cubic indium phosphide [F-43m, no. 216], Mo on the In site by HSE06 -> closest molybdenum–phosphorus distance, charge state 0 2.38 Å, displacement of Mo from the lattice site in charge state 0 0.04 Å